[r2SCAN] K3TbSi2O7 (P63/mcm): electron density of states mass = 0.57 m_e, effective density of conduction states at 300 K = 1.1e+19 per cm³, distance to the next conduction band = 0.52 eV, hole mass = 2.2 m_e, hole density of states mass = 2.6 m_e, effective density of valence states at 300 K = 1e+20 per cm³
[r2SCAN+rVV10 shifted to the HSE06 gap] O₃Tl₄ (#11): calculated onset above band gap = 0.77 eV, onset of direct absorption at 10 per μm = 2.33 eV, direct absorption at 589 nm = 3.1 per μm, efficiency of an ideal solar cell 0.5 μm thick by direct absorption = 16.1 %
[r2SCAN] CoSn₄ (#68): states at the Fermi level = 0.38 per eV per atom
[r2SCAN] Pd4Cu5As (C2/m): interband ε2 (0.5 eV) = 78, interband ε2 (0.75 eV) = 57, interband ε2 (1 eV) = 39, interband ε2 (1.25 eV) = 30, interband ε2 (1.5 eV) = 25, interband ε2 (2 eV) = 17